According to LC-ωPBE-D3(BJ)/SMD//B3LYP-D4, hydrolytic cleavage of the indium–arsenic bond of the InAs model compound In(OH)2(H2O)-AsH2 by H3O⁺ in aqueous acid (hydrolysis reaction, 3 additional explicit waters, etchant concentration 1 mol/L) (remark: this method missed its lab check; includes the metal's uptake of water; the metal may hold too few waters) has a G_rel of the intermediate (bond retained, no new ligand but H₂O on the metal, T = 25 °C, isolated reactants as zero) of -8.5 kJ mol⁻¹, a ΔG_TS2 relative to the free reactants (In-As breaking, T = 25 °C) of 18.6 kJ mol⁻¹ and a product-complex free energy at 25 °C, referenced to the free reactants of 2.0 kJ mol⁻¹.